Cmc21 BaZnF4(010) on Pbca PdS2(001) by r²SCAN+rVV10 -> ideal work of separation 0.31 J/m^2, shortest interfacial contact distance 2.85 Å, interfacial dipole 0.14 eV
TaN-terminated ε-Fe2N-type ditantalum nitride (11−21)/barium(110) interface by r²SCAN+rVV10 -> ideal work of separation 1.64 J/m^2, Wad (capped at 2γ_metal) 0.80 J/m^2, angle of contact 0 degrees, equilibrium interface separation deq 2.77 Å